HSE06 predicts that PtN2O2 (R-3m, rhombohedral) has a theoretical band gap of 3.29 eV.
LDA gives TiVSn2S8 (P-3m1, trigonal) (-3.6% biaxial strain parallel to (0001), zero out-of-plane strain) a theoretical band gap of 0.00 eV.
r²SCAN gives Ta5Mo (Cmmm, orthorhombic) (at p = 4 GPa) a theoretical band gap of 0.00 eV.
CAM-B3LYP gives PbCdSe2 (P3m1) (at 6 GPa) a theoretical band gap of 3.32 eV.
N12-SX gives MgCePd2P2 (P-3m1, trigonal) a theoretical band gap of 0.23 eV.
r²SCAN gives Fe6GaTl (P4/mmm) (+1.5% biaxial strain in the (001) plane, other dimensions held) a theoretical band gap of 0.00 eV.
OFR2 predicts that FePt2Ga (I4/mmm, tetragonal) (-2% uniaxial strain parallel to [001]) has a theoretical band gap of 0.00 eV.
HSE06 gives Sr2CdGeN (P21/m, monoclinic) (under biaxial strain of -3% in the (001) plane) a theoretical band gap of 0.00 eV.
GW (G₀W₀@PBE) gives InGa2Al3N6 (P3m1, trigonal) (under biaxial strain of -2.25% in the (0001) plane) a theoretical band gap of 2.13 eV.
LDA predicts that Pt2Si (I4/mmm) (+1% uniaxial strain along [110]) has a theoretical band gap of 0.00 eV.
PBEsol0 predicts that C14H24Ge2 (C2/m, monoclinic) has a theoretical band gap of 6.46 eV.
GW (G₀W₀@r2SCAN) gives MgB2GeO6 (R-3, rhombohedral) (under +1.5% shear between [1-100] and [0001]) a theoretical band gap of 7.64 eV.
HSE06 predicts that Ta5VRhSb (Pmm2) has a theoretical band gap of 0.00 eV.
HSE06 gives V2MoGe2 (P4/mbm, tetragonal) (under biaxial strain of +2% in the (110) plane) a theoretical band gap of 0.00 eV.
HISS gives LaIrFeB2 (I-4m2, tetragonal) a theoretical band gap of 0.00 eV.
TM gives TaNb2MoS8 (Pmm2, orthorhombic) (-0.5% uniaxial strain parallel to [100]) a theoretical band gap of 0.00 eV.
r2SCAN+SOC gives BeNi2Si (P4/mmm) a theoretical band gap of 0.00 eV.
r2SCANh predicts that Pb2CdSnS4 (R3m, rhombohedral) (in the unit cell of Pb2CdSnSe4) has a theoretical band gap of 1.66 eV.
HSE06 predicts that CdAlBSnO6 (R3, rhombohedral) has a theoretical band gap of 3.82 eV.
GGA-PBEsol gives Mg3Y3RhCuZn (P-62c, hexagonal) (under +3.38% shear between [1-100] and [11-20]) a theoretical band gap of 0.00 eV.
HSE06 gives NaAuC2 (P4/mmm, tetragonal) a theoretical band gap of 2.02 eV.
HSE06+D3(BJ) predicts that GeS2 (P63/mmc, hexagonal) has a theoretical band gap of 0.00 eV. Experimentally, GeS2 (phase not stated) has a band gap of 3.4 eV.
HSE06 gives Rb3SF (Pm-3m, cubic) a theoretical band gap of 3.01 eV.
HSE12 predicts that Nb4Ga3 (P6/mmm) has a theoretical band gap of 0.00 eV.